formula  case  theory  remark  result
P-substituted Si3Ge (P-4m2 host, 1.56% P occupancy of the Ge sites, 1.9×10²⁰ dopants per cm³)  ordered alloy, periodic dopants in charge state q = 0, undoped lattice parameters from r2SCAN, w/o SOC  TASK on r²SCAN geometries  not checked against measurements  calculated energy gap of the pure host crystal 0.757 eV
La-doped ZnO (P63mc, 2.78% of Zn sites substituted, 1.2×10²¹ cm⁻³)  periodic dopants in charge state q = 0, undoped lattice parameters from r2SCAN, w/o SOC  r2SCAN  not checked against measurements  calculated energy gap of the pure host crystal 1.232 eV
beta-Ga2O3 (C2/m) containing 3.2×10²¹ hydrogen atoms per cubic centimeter in place of 5.56% of its oxygen atoms  ordered neutral dopants, 3 Ga neighbors (1 tetrahedral), undoped-host lattice (r2SCAN), site sym. m, w/o SOC  HSE06 on r²SCAN geometries  not checked against measurements  calculated energy gap of the pure host crystal 4.151 eV
Si3Ge (P-4m2) with P on 2.08% of the Si sites (7.5×10²⁰ cm⁻³)  ordered alloy, periodic array of neutral dopants, site beside 4 Si, at the undoped r2SCAN lattice, site symmetry -42m, no spin-orbit coupling  LAK on r²SCAN geometries  not checked against measurements  calculated energy gap of the pure host crystal 0.929 eV
In2O3 (Ia-3) with Sn on 6.25% of the In sites (1.9×10²¹ cm⁻³)  periodic array of neutral dopants, site beside 6 O, at the undoped r2SCAN lattice, site symmetry -3, no spin-orbit coupling  HSE06 on r²SCAN geometries  not checked against measurements  calculated energy gap of the pure host crystal 2.587 eV
SnO2 (P42/mnm) with S on 2.08% of the O sites (1.1×10²¹ cm⁻³)  periodic array of neutral dopants, at the undoped r2SCAN lattice, site symmetry m, no spin-orbit coupling  HSE06 on r²SCAN geometries  not checked against measurements  calculated energy gap of the pure host crystal 2.828 eV
3C polytype of SiC (F-43m) in which aluminum substitutes for 0.926% of the silicon atoms (4.5×10²⁰ dopants per cm³)  periodic dopants in charge state q = 0, undoped lattice parameters from r2SCAN, w/o SOC  TASK on r²SCAN geometries  not checked against measurements  calculated energy gap of the pure host crystal 1.990 eV
c-Ge (Fd-3m) at a substitutional P doping level of 6.8×10²⁰ cm⁻³ (atomic fraction 1.56%)  periodically doped with neutral impurities, r2SCAN cell parameters from before doping, excluding SOC, CB edge read at the L point  LAK on r²SCAN geometries  not checked against measurements  calculated energy gap of the pure host crystal 0.754 eV
molybdenum-doped SnO2 (P42/mnm) with [Mo_Sn] = 8.6×10²⁰ cm⁻³ (3.12% of that sublattice)  periodic dopants in charge state q = 0, undoped lattice parameters from r2SCAN, w/o SOC  r2SCAN  not checked against measurements  calculated energy gap of the pure host crystal 1.787 eV
F-43m GaAs host with tin incorporated at 3.12% of the gallium lattice positions (6.9×10²⁰ cm⁻³)  periodic dopants in charge state q = 0, undoped lattice parameters from r2SCAN, w/o SOC  LAK on r²SCAN geometries  not checked against measurements  calculated energy gap of the pure host crystal 1.414 eV
SiGe (F-43m) with C on 0.926% of the Si sites (2.2×10²⁰ cm⁻³)  ordered alloy, periodic array of neutral dopants, at the undoped r2SCAN lattice, no spin-orbit coupling  LAK on r²SCAN geometries  not checked against measurements  calculated energy gap of the pure host crystal 1.112 eV; calculated minimum filled-to-empty band gap E_gap of the doped material across the Brillouin-zone sampling points 1.114 eV
S-doped GaN (P63mc, 6.25% of N sites substituted, 2.7×10²¹ cm⁻³)  periodic dopants in charge state q = 0, undoped lattice parameters from r2SCAN, w/o SOC  r2SCAN  not checked against measurements  calculated energy gap of the pure host crystal 2.327 eV
P42/mnm SnO2 with [W_Sn] = 1.1×10²¹ cm⁻³ (4.17% of Sn sites)  periodic dopants in charge state q = 0, undoped lattice parameters from r2SCAN, w/o SOC  LAK on r²SCAN geometries  not checked against measurements  calculated energy gap of the pure host crystal 2.197 eV
Si3Ge (space group P-4m2) with 12.5% of the Ge atoms replaced by N (1.5×10²¹ cm⁻³)  ordered alloy, periodic array of neutral dopants, at the undoped r2SCAN lattice, site symmetry m, no spin-orbit coupling  HSE06 on r²SCAN geometries  not checked against measurements  calculated energy gap of the pure host crystal 0.905 eV
4H-SiC (P63mc) with a substitutional Al concentration of 1.3×10²¹/cm³ (2.78% of Si lattice sites)  periodic neutral impurity centers of 3m symmetry, hexagonal site with a first shell of 4 C, pristine r2SCAN lattice vectors, non-SOC calculation  HSE06 on r²SCAN geometries  not checked against measurements  calculated energy gap of the pure host crystal 3.137 eV
heavily Sn-doped Si3Ge (P-4m2) with 3.12% substitution on the Ge sublattice (3.8×10²⁰ cm⁻³)  ordered alloy, periodic dopants in charge state q = 0, undoped lattice parameters from r2SCAN, w/o SOC  TASK on r²SCAN geometries  not checked against measurements  calculated energy gap of the pure host crystal 0.757 eV; calculated minimum filled-to-empty band gap E_gap of the doped material across the Brillouin-zone sampling points 0.733 eV